| Formula | Space group | System | Functional | Cubic forces at classical thermal displacements percent of harmonic | Four phonon percent of heat carrying phonons scattering | Tunnelling percent of conductivity |
|---|---|---|---|---|---|---|
| Zr2O(AsO4)2 | C2/m, no. 12 | at 600 kelvin | r²SCAN | 21 | 36 | 39 |
| MnCr(PO4)2 | P21/m, no. 11 | at 300 kelvin | r²SCAN+U | 13 | 6 | 3 |
| M'-fergusonite holmium orthotantalate | - | at 300 kelvin | r²SCAN | 14 | 5 | 5 |
| CaRh2O4 | Pnma | at 300 K | r²SCAN | 13 | 19 | 3 |
| BaTi6O13 | P-1 | at 300 K | r²SCAN | 14 | 5 | 36 |
| Y6NiSi2S14 | P3, no. 143 | at 600 kelvin | r²SCAN | 23 | 10 | 32 |
| Al4C2SeS | I-4, no. 82 | at 600 kelvin | r²SCAN | 20 | 7 | 1 |
| MoSI | F-43m, no. 216 | at 300 kelvin | r²SCAN | 12 | 3 | 2 |